First-principles data

DFT (PBE) predicts that Ge on the As site (GeAs) in ZB InAs (with 12.5% germanium) has a calculated gap between filled and empty levels of 0.000 eV. PBE0@PBE predicts that a neutral Al vacancy (VAl) (site 1 of 2) in defect chalcopyrite ZnAl2Se4 (simulation box of 35 atoms) has a calculated gap between filled and empty levels of 1.920 eV, a net spin moment of the cell of 1 μB and a largest spin moment on one atom of 0.197 μB. PBE+D3(BJ) predicts that Cl on the Te site (ClTe) (site 3 of 6) in BiSb3Te6 (space group P1) (1 out of 18) has a calculated gap between filled and empty levels of 0.000 eV. PBE0 predicts that a neutral Zr-on-Ni antisite defect (ZrNi) (next to 1 Hf, 4 Sn and 3 Zr) in HfZrNi2Sn2 (space group R3m) (simulation box of 24 atoms) (remark: doubtful: the moment doesn't fit the electron count, so bands are partly filled on this k-mesh) has a calculated gap between filled and empty levels of 0.000 eV, a net spin moment of the cell of 0.750 μB and a largest spin moment on one atom of 0.271 μB.